Relaxed structures from a DFT study of an N vacancy near the interface of SiO2 on GaN(1-100)

They can include metastable forms and reference structures, such as a clean host or a free molecule. Learned potentials proposed many of the starting structures, and made any amorphous part.

A periodic cell (Ga80H4N79O70Si35, charge +2, net moment 1 μB), relaxed in HSE06:
268
Lattice="12.7344 0 0 0 10.3688 0 -0.7418 0.9081 25.2844" pbc="T T T"
N 10.887 4.693 0.421
Ga 10.9 2.72 0.581
N 4.571 4.83 0.631
Ga 10.929 7.928 0.633
Ga 1.39 8.038 0.594
N 10.85 9.88 0.638
N 1.461 10.027 0.597
Ga 1.401 2.788 0.669
N 7.707 4.604 0.697
N 1.391 4.74 0.662
Ga 7.734 8.012 0.675
Ga 4.591 2.873 0.789
Ga 4.549 8.053 0.79
N 4.62 10.005 0.823
Ga 7.728 2.69 0.923
N 7.695 9.979 0.898
Ga 12.476 5.419 1.448
Ga 12.516 0.233 1.472
Ga 9.331 5.356 1.527
N 12.508 2.181 1.566
Ga 6.168 5.42 1.636
Ga 2.965 5.475 1.574
N 9.336 7.305 1.613
N 12.544 7.369 1.579
Ga 9.344 0.206 1.702
Ga 2.985 0.277 1.671
N 9.399 2.149 1.717
N 2.978 2.227 1.675
N 2.917 7.415 1.665
N 6.158 7.363 1.677
Ga 6.147 0.263 1.82
N 6.111 2.2 1.826
N 12.499 4.782 3.341
Ga 12.505 2.819 3.393
N 2.968 4.808 3.428
N 9.339 4.771 3.412
Ga 9.338 7.969 3.435
Ga 12.524 8.005 3.396
N 12.522 9.969 3.368
Ga 9.365 2.818 3.501
Ga 2.965 2.852 3.482
N 6.152 4.799 3.489
Ga 2.94 8.024 3.476
Ga 6.163 7.999 3.497
N 9.347 9.926 3.518
N 2.965 9.981 3.493
Ga 6.15 2.85 3.589
N 6.149 9.947 3.605
Ga 1.348 0.251 4.338
Ga 1.347 5.426 4.305
Ga 10.936 5.413 4.316
Ga 7.769 0.228 4.438
Ga 10.957 0.225 4.354
Ga 4.54 0.251 4.432
N 1.353 2.205 4.371
N 7.773 2.187 4.448
N 10.957 2.179 4.403
Ga 4.548 5.439 4.373
Ga 7.765 5.42 4.375
N 1.352 7.378 4.394
N 4.541 7.385 4.407
N 7.76 7.367 4.421
N 10.946 7.364 4.366
N 4.535 2.203 4.451
Ga 1.359 2.837 6.191
Ga 10.928 2.829 6.213
N 1.36 4.794 6.18
N 4.561 4.801 6.23
N 7.756 4.792 6.234
N 10.923 4.785 6.187
Ga 1.364 8.028 6.198
Ga 4.573 8.029 6.214
Ga 7.754 8.016 6.243
Ga 10.917 8.016 6.175
N 1.365 9.977 6.204
N 10.945 9.965 6.22
Ga 4.559 2.846 6.252
Ga 7.764 2.836 6.257
N 4.545 9.974 6.269
N 7.759 9.966 6.279
Ga 2.944 0.258 7.12
N 2.948 2.205 7.138
N 12.516 2.195 7.147
Ga 2.952 5.425 7.091
Ga 6.162 5.434 7.14
Ga 9.35 5.424 7.14
Ga 12.504 5.413 7.096
N 12.52 7.37 7.142
Ga -0.209 10.618 7.119
Ga 6.152 10.62 7.147
Ga 9.361 10.613 7.149
N 6.159 2.207 7.167
N 9.355 2.199 7.186
N 2.952 7.382 7.152
N 6.14 7.389 7.178
N 9.363 7.381 7.165
N 2.961 4.809 8.948
Ga 3.088 8.079 8.912
Ga 12.407 8.056 8.901
Ga -0.235 2.808 8.964
Ga 2.968 2.821 8.951
Ga 9.338 2.845 9.011
Ga 6.168 2.861 8.982
N -0.244 4.793 8.963
N 6.16 4.818 8.998
N 9.35 4.8 8.998
Ga 6.157 8.036 9.002
Ga 9.347 8.03 8.983
N -0.202 9.962 8.988
N 2.958 9.978 8.982
N 6.143 9.981 8.984
N 9.361 9.981 9.002
Ga 1.357 5.324 9.835
N 1.37 2.174 9.863
N 4.564 2.215 9.875
N 10.934 2.206 9.947
Ga 7.765 5.419 9.937
Ga 4.556 5.456 9.88
N 7.76 7.377 9.883
Ga 1.385 10.555 9.941
Ga 4.568 10.626 9.908
Ga 7.736 10.648 9.871
Ga 10.94 10.62 9.925
N 7.738 2.235 9.954
Ga 10.916 5.413 9.951
N 4.503 7.414 10.007
N 10.979 7.376 9.969
Ga 1.388 2.896 11.63
Ga 4.566 2.897 11.673
N 1.363 4.916 11.679
N 4.543 4.861 11.691
Ga 7.775 8.063 11.667
N 4.544 10.005 11.727
N 7.724 10.007 11.67
Ga 7.714 2.87 11.814
Ga 10.936 2.874 11.779
N 7.784 4.814 11.803
N 10.899 4.817 11.803
Ga 10.99 8.015 11.805
N 1.406 9.929 11.775
N 10.974 9.967 11.763
Ga 4.558 8.084 11.886
N 2.956 2.284 12.523
N -0.147 2.179 12.605
N 9.341 2.18 12.637
N 6.234 7.375 12.626
Ga 9.318 10.623 12.58
N 6.094 2.183 12.727
Ga 6.148 5.419 12.661
Ga 2.972 5.483 12.665
N 9.341 7.467 12.675
Ga -0.193 10.605 12.676
Ga 6.152 10.59 12.678
Ga 3.008 10.702 12.703
Ga -0.225 5.356 12.753
Ga 9.333 5.473 12.834
Ga 1.406 8.337 12.869
N -0.274 7.269 12.996
N 3.109 7.428 13.26
H 9.363 2.436 13.624
O 2.817 4.5 14.141
Si 2.893 2.92 14.175
O -0.203 4.322 14.247
O 5.975 4.452 14.179
O 0.153 9.412 14.169
O 6.072 9.571 14.185
O 9.144 9.85 14.182
H 2.88 10.238 14.16
Si 0.052 2.751 14.261
Si 5.766 2.883 14.343
Si 6.379 8.01 14.279
Si 9.21 8.261 14.269
O 9.435 5.127 14.61
Si 12.142 7.993 14.607
O 1.529 2.308 14.782
O 4.272 2.414 14.813
O 7.84 7.668 14.898
O 11.717 1.82 15.029
O 5.274 7.085 15.003
Si 3.706 7.472 15.022
O 10.595 7.933 15.013
O 6.672 2.194 15.443
O 0.125 7.278 15.832
O 3.727 8.925 15.75
O 2.909 6.427 15.936
Si 9.351 4.699 16.165
O 10.326 3.443 16.421
O 7.887 4.156 16.547
Si 11.335 2.227 16.559
Si 7.259 2.715 16.859
O 8.22 1.478 17.155
O 10.735 0.958 17.337
O -0.049 2.724 17.267
O 9.713 5.805 17.276
Si 3.918 9.181 17.365
Si 0.121 7.541 17.461
Si 2.827 6.404 17.576
O 0.454 9.118 17.56
O 2.808 10.309 17.692
O 1.276 6.551 18
O 3.643 7.723 18.029
O 6.277 2.941 18.096
O 5.312 9.634 18.05
Si 9.351 1.05 18.184
O 3.476 5.093 18.235
O 11.503 7.282 18.264
Si 1.443 9.982 18.499
Si 10.136 6.514 18.664
Si 0.416 2.501 18.801
O 9.006 10.013 18.809
O 0.762 0.95 19.026
O 1.67 3.428 19.03
O 8.942 7.495 19.116
O 9.478 2.235 19.274
O 4.156 2.781 19.443
Si 3.106 3.99 19.378
Si 5.741 2.538 19.561
O 1.834 9.017 19.703
Si 5.648 9.832 19.655
O 11.984 2.942 19.803
Si 8.559 8.875 19.847
O 6.059 1.002 19.889
O 10.432 5.584 19.968
O 6.951 8.952 20.08
Si 10.613 2.38 20.425
O 4.32 9.528 20.551
O 6.407 3.399 20.761
O 3.068 4.639 20.845
O 10.89 0.89 20.944
O 3.285 7.2 20.905
Si 2.917 8.752 20.855
O 8.152 5.324 21.169
O 5.442 5.778 21.222
O 9.444 9.065 21.203
Si 9.746 5.05 21.343
O 10.062 3.465 21.477
Si 3.846 5.854 21.534
Si 6.678 4.778 21.55
O 12.066 8.971 21.774
Si 10.721 9.893 21.785
O 2.069 9.125 22.165
O 10.333 5.721 22.729
Si 0.584 9.27 22.792
O 3.47 5.782 23.116
O 0.315 10.855 23.116
O 6.693 4.682 23.174
O 10.524 10.41 23.299
O 2.628 0.885 23.846
O 8.211 11.029 23.824
O 5.426 11.061 23.887
O 8.267 6.609 23.963
Si 9.871 6.45 24.104
O 5.622 6.82 24.14
O 0.543 8.412 24.156
Si 9.744 1.023 24.272
Si 1.094 1.28 24.25
Si 6.893 5.857 24.25
O 10.09 2.584 24.363
O 0.782 2.839 24.36
Si 4.032 6.615 24.364
O 10.448 7.902 24.37
H 7.033 8.729 24.447
Si 6.859 1.16 24.533
Si 4.031 1.295 24.492
O 4.079 2.887 24.541
O 3.465 8.088 24.523
O 6.954 2.73 24.653
H 0.682 5.985 24.981

A periodic cell (Ga80H4N79O70Si35, charge +1), relaxed in HSE06:
268
Lattice="12.7344 0 0 0 10.3688 0 -0.7418 0.9081 25.2844" pbc="T T T"
N 10.888 4.695 0.42
Ga 10.902 2.721 0.588
N 4.573 4.831 0.632
Ga 10.929 7.928 0.642
Ga 1.391 8.038 0.601
N 10.85 9.882 0.64
N 1.462 10.028 0.6
Ga 1.402 2.788 0.678
N 7.709 4.605 0.699
N 1.393 4.74 0.666
Ga 7.735 8.012 0.686
Ga 4.592 2.874 0.798
Ga 4.551 8.053 0.798
N 4.622 10.007 0.826
Ga 7.729 2.69 0.933
N 7.696 9.98 0.902
Ga 12.517 0.232 1.485
Ga 9.332 5.357 1.537
Ga 12.478 5.418 1.459
N 12.509 2.181 1.568
Ga 6.169 5.421 1.646
Ga 2.966 5.474 1.584
N 9.337 7.306 1.619
N 12.545 7.369 1.58
Ga 9.346 0.206 1.713
Ga 2.986 0.276 1.683
N 9.401 2.15 1.721
N 2.98 2.226 1.678
N 2.919 7.415 1.666
N 6.159 7.364 1.682
Ga 6.147 0.262 1.83
N 6.112 2.2 1.83
N 12.5 4.779 3.341
Ga 12.507 2.816 3.403
N 2.971 4.804 3.428
N 9.341 4.769 3.414
Ga 12.525 8.001 3.406
N 12.524 9.966 3.369
Ga 2.966 2.848 3.492
Ga 9.368 2.816 3.511
N 6.153 4.797 3.49
Ga 2.942 8.02 3.486
Ga 6.161 7.996 3.512
Ga 9.343 7.967 3.451
N 9.349 9.925 3.521
N 2.965 9.977 3.495
Ga 6.149 2.848 3.599
N 6.149 9.945 3.609
Ga 1.348 5.42 4.316
Ga 10.939 5.413 4.327
Ga 1.35 0.244 4.353
Ga 4.539 0.245 4.445
Ga 7.77 0.224 4.447
Ga 10.961 0.219 4.368
N 1.354 2.199 4.371
N 7.774 2.184 4.448
N 10.959 2.175 4.405
Ga 4.548 5.438 4.385
Ga 7.766 5.419 4.383
N 1.353 7.371 4.387
N 4.542 7.384 4.413
N 7.76 7.364 4.424
N 10.948 7.363 4.372
N 4.535 2.198 4.453
Ga 1.36 2.825 6.201
Ga 10.938 2.821 6.223
N 1.361 4.781 6.175
N 4.562 4.791 6.229
N 7.758 4.787 6.234
N 10.926 4.777 6.186
Ga 1.365 8.011 6.206
Ga 4.554 8.021 6.241
Ga 10.938 8.008 6.203
N 1.366 9.967 6.203
N 10.949 9.961 6.222
Ga 4.552 2.837 6.261
Ga 7.766 2.832 6.263
Ga 7.755 8.009 6.256
N 4.545 9.97 6.271
N 7.76 9.961 6.28
N 2.947 2.191 7.144
Ga 2.951 5.426 7.098
Ga 6.16 5.43 7.142
Ga 9.355 5.42 7.142
Ga 12.508 5.416 7.104
N 12.521 7.367 7.143
Ga -0.204 10.593 7.145
Ga 2.941 10.603 7.145
N 6.161 2.2 7.164
N 9.356 2.193 7.182
N 12.519 2.182 7.152
N 2.953 7.378 7.15
N 6.14 7.382 7.175
N 9.365 7.374 7.161
Ga 6.15 10.612 7.15
Ga 9.365 10.606 7.152
N 2.947 4.817 8.95
Ga -0.218 2.836 8.965
Ga 2.954 2.848 8.952
Ga 9.347 2.839 9.011
Ga 6.162 2.854 8.982
N -0.226 4.801 8.965
N 6.16 4.812 8.996
N 9.353 4.795 8.995
Ga -0.132 7.967 8.982
Ga 2.895 7.989 8.991
Ga 6.125 8.029 9.003
Ga 9.382 8.023 8.983
N -0.185 9.928 8.994
N 2.943 9.941 8.987
N 6.141 9.976 8.982
N 9.365 9.977 9
Ga 1.359 5.565 9.808
N 1.372 2.173 9.858
N 4.557 2.205 9.864
N 7.74 2.229 9.947
N 10.944 2.198 9.935
Ga 7.767 5.423 9.925
Ga 10.932 5.42 9.936
Ga 4.544 5.461 9.866
N 7.762 7.379 9.866
Ga 1.386 10.565 9.932
Ga 4.545 10.605 9.889
Ga 7.737 10.64 9.861
Ga 10.964 10.601 9.905
N 4.479 7.415 9.994
N 11.005 7.378 9.955
Ga 1.39 2.944 11.595
N 1.363 4.946 11.643
Ga 7.776 8.06 11.648
Ga 4.563 2.897 11.654
N 4.546 4.86 11.682
N 4.541 10.007 11.72
N 7.725 10.005 11.663
Ga 7.716 2.87 11.801
Ga 10.941 2.875 11.758
N 7.787 4.814 11.794
N 10.901 4.818 11.794
Ga 10.994 8.016 11.779
N 1.409 9.941 11.776
N 10.978 9.969 11.755
Ga 4.554 8.082 11.857
N 2.949 2.3 12.508
N -0.141 2.194 12.59
N 9.344 2.181 12.623
Ga 6.147 5.42 12.643
Ga 2.963 5.488 12.637
N 6.233 7.377 12.614
Ga 9.323 10.623 12.563
N 6.094 2.185 12.718
Ga -0.213 5.366 12.725
N 9.343 7.468 12.662
Ga -0.188 10.617 12.66
Ga 6.149 10.59 12.66
Ga 3.005 10.715 12.692
Ga 9.34 5.475 12.815
Ga 1.403 8.337 12.837
N -0.273 7.278 12.987
N 3.106 7.436 13.249
H 9.37 2.438 13.61
O 2.822 4.516 14.127
Si 0.057 2.771 14.238
Si 2.892 2.934 14.153
O -0.198 4.341 14.233
O 5.988 4.457 14.171
O 0.139 9.429 14.165
O 6.077 9.577 14.177
O 9.151 9.853 14.17
H 2.895 10.272 14.156
Si 5.764 2.889 14.326
Si 6.379 8.015 14.26
Si 9.211 8.263 14.25
O 9.438 5.128 14.601
Si 12.139 8.006 14.588
O 1.529 2.329 14.774
O 4.269 2.429 14.801
O 7.84 7.673 14.885
O 11.718 1.85 15.021
O 5.272 7.099 14.996
Si 3.701 7.481 14.997
O 10.593 7.931 15.004
O 6.662 2.202 15.439
O 3.72 8.931 15.742
O 0.122 7.297 15.823
O 2.91 6.44 15.927
Si 9.353 4.714 16.154
O 10.336 3.469 16.44
Si 11.344 2.251 16.549
O 7.891 4.166 16.541
Si 7.257 2.727 16.845
O 8.221 1.492 17.149
O 10.741 0.982 17.331
O -0.038 2.735 17.265
O 9.701 5.824 17.27
Si 0.117 7.554 17.446
Si 3.916 9.186 17.35
Si 2.825 6.417 17.56
O 0.449 9.131 17.564
O 2.809 10.316 17.689
O 1.274 6.566 17.989
O 3.641 7.733 18.025
O 5.309 9.642 18.042
O 6.28 2.955 18.09
Si 9.355 1.067 18.173
O 3.47 5.107 18.228
O 11.503 7.29 18.259
Si 1.444 9.99 18.496
Si 10.133 6.526 18.655
Si 0.419 2.51 18.798
O 9.015 10.026 18.798
O 0.769 0.96 19.028
O 1.669 3.44 19.041
O 8.943 7.509 19.115
O 9.475 2.243 19.275
O 4.157 2.798 19.435
Si 3.106 4.006 19.373
Si 5.743 2.553 19.551
Si 5.646 9.844 19.644
O 1.836 9.027 19.702
O 11.983 2.951 19.796
Si 8.564 8.893 19.838
O 6.055 1.015 19.878
O 10.429 5.597 19.962
O 6.954 8.972 20.069
Si 10.613 2.39 20.421
O 4.323 9.54 20.546
O 6.408 3.41 20.754
O 3.073 4.654 20.841
O 10.895 0.903 20.944
O 3.292 7.213 20.907
Si 2.92 8.764 20.854
O 8.153 5.333 21.167
O 5.445 5.787 21.224
O 9.445 9.084 21.196
Si 9.748 5.064 21.341
O 10.065 3.478 21.473
Si 3.85 5.866 21.537
Si 6.68 4.785 21.551
O 12.068 8.983 21.774
Si 10.723 9.906 21.786
O 2.069 9.136 22.162
O 10.336 5.733 22.725
Si 0.586 9.28 22.795
O 3.469 5.79 23.117
O 0.317 10.865 23.118
O 6.695 4.68 23.173
O 10.523 10.42 23.297
O 2.63 0.889 23.849
O 8.21 11.033 23.827
O 5.427 11.067 23.89
O 8.267 6.604 23.957
Si 9.871 6.453 24.108
O 5.624 6.815 24.134
O 0.546 8.421 24.155
Si 9.743 1.027 24.279
Si 1.096 1.283 24.26
Si 6.895 5.854 24.255
O 10.088 2.588 24.365
O 0.784 2.843 24.365
Si 4.035 6.617 24.37
O 10.44 7.909 24.37
Si 6.86 1.163 24.542
Si 4.032 1.298 24.5
O 4.079 2.889 24.545
O 3.475 8.094 24.523
H 7.032 8.728 24.457
O 6.954 2.733 24.658
H 0.683 5.984 24.985

A periodic cell (Ga80H4N79O70Si35, net moment 1 μB), relaxed in HSE06:
268
Lattice="12.7344 0 0 0 10.3688 0 -0.7418 0.9081 25.2844" pbc="T T T"
N 10.891 4.702 0.413
Ga 10.902 2.728 0.591
N 4.574 4.838 0.637
Ga 10.928 7.935 0.645
Ga 1.391 8.044 0.605
N 10.85 9.889 0.644
N 1.463 10.035 0.602
Ga 1.403 2.793 0.685
N 7.71 4.609 0.697
N 1.395 4.746 0.668
Ga 7.732 8.018 0.687
Ga 4.593 2.88 0.804
Ga 4.551 8.059 0.804
N 4.622 10.013 0.828
Ga 7.729 2.696 0.937
N 7.695 9.988 0.903
Ga 12.518 0.237 1.492
Ga 9.334 5.362 1.536
Ga 12.479 5.423 1.462
N 12.509 2.186 1.569
Ga 2.966 5.479 1.592
N 9.335 7.311 1.613
N 12.545 7.375 1.579
Ga 9.345 0.212 1.717
Ga 2.986 0.281 1.689
N 2.981 2.231 1.681
N 9.402 2.156 1.72
Ga 6.17 5.425 1.652
N 2.919 7.42 1.666
N 6.159 7.369 1.683
Ga 6.146 0.267 1.836
N 6.112 2.205 1.832
N 12.499 4.782 3.339
Ga 12.506 2.819 3.408
N 2.97 4.806 3.429
N 9.34 4.772 3.409
Ga 9.339 7.969 3.449
Ga 12.524 8.003 3.41
N 12.523 9.968 3.369
Ga 9.366 2.82 3.514
Ga 2.965 2.851 3.499
N 6.152 4.799 3.491
Ga 2.942 8.022 3.491
Ga 6.158 7.998 3.518
N 9.345 9.928 3.519
N 2.965 9.979 3.495
Ga 6.147 2.85 3.606
N 6.145 9.948 3.609
Ga 1.348 5.422 4.323
Ga 10.937 5.415 4.33
Ga 1.349 0.245 4.361
Ga 10.958 0.221 4.372
N 1.353 2.2 4.37
N 7.772 2.185 4.445
N 10.957 2.176 4.401
Ga 4.546 5.439 4.394
Ga 7.765 5.42 4.387
N 1.353 7.373 4.384
N 4.54 7.385 4.414
N 7.759 7.365 4.419
N 10.943 7.364 4.36
Ga 4.536 0.245 4.456
Ga 7.767 0.225 4.452
N 4.534 2.199 4.455
Ga 1.359 2.823 6.209
Ga 10.934 2.819 6.227
N 1.36 4.779 6.173
N 4.558 4.788 6.23
N 7.756 4.784 6.229
N 10.923 4.774 6.18
Ga 1.366 8.008 6.212
Ga 10.931 8.008 6.197
N 1.365 9.965 6.201
N 10.944 9.961 6.215
Ga 4.548 2.833 6.271
Ga 7.762 2.829 6.268
Ga 4.549 8.017 6.254
Ga 7.752 8.006 6.259
N 4.54 9.967 6.275
N 7.754 9.959 6.276
N 2.944 2.185 7.147
N 12.515 2.179 7.146
Ga 2.947 5.427 7.11
Ga 6.159 5.424 7.148
Ga 9.353 5.416 7.146
Ga 12.506 5.415 7.108
N 12.509 7.362 7.113
Ga -0.206 10.589 7.15
N 6.158 2.194 7.162
N 9.352 2.189 7.178
N 2.951 7.376 7.157
N 6.141 7.375 7.168
N 9.361 7.37 7.152
Ga 2.936 10.593 7.164
Ga 6.145 10.605 7.162
Ga 9.36 10.602 7.154
Ga -0.223 2.835 8.967
Ga 2.948 2.842 8.964
Ga 6.157 2.839 8.991
Ga 9.343 2.832 9.016
N -0.228 4.797 8.958
N 2.946 4.812 8.952
N 6.163 4.796 8.99
N 9.352 4.786 8.991
Ga -0.119 7.955 8.962
Ga 2.876 7.975 9.03
Ga 6.125 8.015 9.007
Ga 9.386 8.014 8.983
N -0.187 9.924 8.983
N 2.931 9.931 8.998
N 6.136 9.965 8.985
N 9.358 9.969 8.987
Ga 1.357 5.558 9.828
N 1.363 2.175 9.852
N 4.552 2.183 9.86
N 7.737 2.214 9.945
N 10.939 2.195 9.927
Ga 4.548 5.447 9.872
Ga 7.767 5.409 9.93
Ga 10.933 5.415 9.938
N 7.765 7.365 9.859
N 11.01 7.37 9.935
Ga 4.536 10.579 9.909
Ga 7.736 10.623 9.869
Ga 10.96 10.594 9.898
N 4.5 7.397 9.98
Ga 1.372 10.573 9.953
Ga 1.372 2.919 11.609
N 1.36 4.915 11.648
Ga 7.782 8.04 11.65
Ga 4.55 2.864 11.659
N 4.559 4.821 11.674
N 4.532 9.973 11.732
N 7.726 9.986 11.668
N 10.963 9.966 11.717
Ga 7.713 2.845 11.808
Ga 10.945 2.861 11.762
N 7.79 4.789 11.791
N 10.911 4.81 11.791
Ga 11.002 8.019 11.767
N 1.389 9.951 11.785
Ga 4.553 8.037 11.872
Ga 1.523 8.034 12.207
N 2.937 2.264 12.504
N -0.159 2.175 12.597
N 9.341 2.159 12.622
Ga 6.149 5.395 12.644
Ga 2.982 5.476 12.639
N 6.254 7.348 12.62
N 9.352 7.438 12.638
Ga 9.334 10.594 12.571
N 6.088 2.155 12.719
Ga -0.205 5.405 12.729
Ga -0.202 10.566 12.701
Ga 6.14 10.557 12.662
Ga 2.97 10.655 12.724
Ga 9.35 5.455 12.807
N -0.239 7.343 12.946
N 3.203 7.381 13.255
H 9.374 2.426 13.606
Si 2.876 2.904 14.143
O 2.825 4.484 14.119
Si 0.037 2.789 14.227
O -0.181 4.367 14.223
O 5.986 4.427 14.171
Si 9.252 8.204 14.244
O 6.12 9.551 14.184
O 9.201 9.796 14.171
H 2.924 10.309 14.209
Si 5.748 2.861 14.322
Si 6.411 7.985 14.267
O -0.215 9.631 14.277
Si 12.158 8.095 14.54
O 9.44 5.044 14.586
O 1.502 2.322 14.77
O 4.255 2.405 14.802
O 7.874 7.628 14.879
O 11.651 1.958 15.038
O 5.315 7.094 15.042
Si 3.734 7.464 14.985
O 10.617 7.776 14.965
O 6.642 2.173 15.442
O 3.742 8.915 15.748
O 0.189 7.405 15.775
O 2.949 6.424 15.93
Si 9.341 4.724 16.159
O 7.884 4.147 16.524
Si 11.36 2.315 16.582
O 10.368 3.553 16.584
Si 7.253 2.713 16.83
O 8.24 1.496 17.136
O 9.604 5.885 17.249
O 0.018 2.741 17.264
Si 3.918 9.18 17.347
O 10.769 1.045 17.38
Si 0.119 7.59 17.395
Si 2.823 6.429 17.551
O 0.415 9.165 17.61
O 2.808 10.31 17.686
O 1.268 6.596 17.957
O 3.641 7.737 18.043
O 6.287 2.939 18.086
O 5.303 9.651 18.057
Si 9.363 1.093 18.18
O 3.454 5.122 18.247
O 11.496 7.277 18.187
Si 1.448 10.004 18.507
Si 10.121 6.55 18.619
Si 0.429 2.522 18.808
O 9.029 10.046 18.797
O 0.805 0.984 19.064
O 1.652 3.473 19.106
O 8.955 7.538 19.131
O 9.43 2.248 19.311
O 4.152 2.805 19.421
Si 3.106 4.019 19.387
Si 5.737 2.561 19.546
O 1.845 9.041 19.715
Si 5.645 9.855 19.652
O 11.956 2.959 19.765
Si 8.571 8.921 19.841
O 6.042 1.028 19.899
O 10.424 5.616 19.931
O 6.962 8.996 20.077
Si 10.599 2.409 20.42
O 4.333 9.539 20.57
O 6.395 3.437 20.743
O 3.109 4.65 20.864
O 3.282 7.217 20.922
Si 2.923 8.771 20.862
O 10.902 0.932 20.962
O 8.155 5.351 21.157
O 5.458 5.823 21.237
O 9.445 9.115 21.204
Si 9.754 5.093 21.318
O 10.077 3.51 21.471
Si 6.685 4.804 21.544
Si 3.862 5.879 21.548
O 12.07 9.001 21.775
Si 10.728 9.928 21.79
O 2.074 9.145 22.173
O 10.337 5.766 22.706
Si 0.588 9.291 22.797
O 3.474 5.796 23.127
O 0.32 10.876 23.121
O 6.704 4.686 23.167
O 10.529 10.431 23.306
O 8.212 11.042 23.83
O 2.631 0.9 23.852
O 5.427 11.075 23.891
O 8.267 6.611 23.956
Si 9.872 6.465 24.101
O 5.628 6.819 24.137
O 0.543 8.43 24.156
Si 9.744 1.035 24.285
Si 1.098 1.292 24.265
Si 6.898 5.857 24.254
O 10.087 2.597 24.366
O 0.786 2.852 24.369
Si 4.039 6.624 24.378
O 10.438 7.921 24.369
Si 6.86 1.17 24.545
Si 4.032 1.305 24.505
O 4.08 2.897 24.549
O 3.48 8.101 24.526
H 7.024 8.74 24.456
O 6.952 2.741 24.66
H 0.686 5.988 24.987
